Simulation summary

Within PBEsol, tetragonal CoGa$_{2}$Mn$_{3}$W$_{2}$ (space group No. 107) is found to have a transverse sound velocity v$_{t}$ of the polycrystalline aggregate of 3.064 km/s and a θ$_{D}$ from the mean sound velocity of 440.2 K.
Within PET-OMAD-S (machine-learned potential), VP2 (space group C2/m) (remark: without LO-TO splitting) is found to have a maximum zone-center phonon frequency (no LO-TO splitting) of 447 cm^-1.